formula & case & functional & remark & log10 of the upper limit to the rate constant in s⁻¹ at 300 °C in 100 Pa of N2 \\
\hline
gas-phase reaction Ni(CO)4 → Ni(CO)3 + CO & - & a collision-limit estimate on PBE0-D3(BJ) with Lindemann falloff & not checked against measurements & 4.7 \\
gas-phase reaction Ni(EtCp)2 → Ni(EtCp) + EtCp & - & a collision-limit estimate on ωB97M-V//PBE0-D3(BJ) with Lindemann falloff & not checked against measurements & -10.1 \\
gas-phase reaction Al(C2H5)2Cp → Al(C2H5)Cp + C2H5 & - & a collision-limit estimate on ωB97M(2)//PBE0-D3(BJ) with Lindemann falloff & not checked against measurements & -7.8 \\
the gas-phase reaction Al(N(CH3)2)I2 → Al(N(CH3)2)I + I & - & a collision-limit estimate on ωB97M-V//PBE0-D3(BJ) with Lindemann falloff & not checked against measurements & -13.8 \\
the gas-phase reaction Al(CH3CH(CH2)CH3)2Cp → Al(CH3CH(CH2)CH3)2 + Cp & - & a collision-limit estimate on PBE0-D3(BJ) with Lindemann falloff & not checked against measurements & -9.7 \\
the gas-phase reaction Al(CH2CHCH2)I2 → Al(CH2CHCH2)I + I & - & a collision-limit estimate on CCSD(T)//PBE0-D3(BJ) with Lindemann falloff & not checked against measurements & -13.7 \\
gas-phase reaction Rh(cod)Cp → Rh(cyclo[CH2CH2CHCHCH2CHCHCH])Cp + H & cod: 1,5-cyclooctadiene & a collision-limit estimate on ωB97M(2)//PBE0-D3(BJ) with Lindemann falloff & not checked against measurements & -17.1 \\
the gas-phase reaction TaF3 → TaF2 + F & - & a collision-limit estimate on ωB97M-V//PBE0-D3(BJ) with Lindemann falloff & not checked against measurements; a ground state's spin is unsure; the products need a change of spin & -43.4 \\
gas-phase reaction N2H4 → NH2NH + H & - & a collision-limit estimate on r2SCAN-D4//PBE0-D3(BJ) with Lindemann falloff & not checked against measurements & -15.1 \\
gas-phase reaction Al(CH3CH(CH2)CH3)2(N(CH3)2) → Al(CH3CH(CH2)CH3)(CH3CHCH2)(N(CH3)2) + CH3 & - & a collision-limit estimate on PBE0-D3(BJ) with Lindemann falloff & not checked against measurements & -9.9 \\
gas-phase reaction SiH3OCH3 → SiH3O + CH3 & - & a collision-limit estimate on r2SCAN-D4//PBE0-D3(BJ) with Lindemann falloff & not checked against measurements & -14.3 \\
gas-phase reaction AlCl → Al + Cl & - & a collision-limit estimate on ωB97M-V//PBE0-D3(BJ) with Lindemann falloff & not checked against measurements & -39.8 \\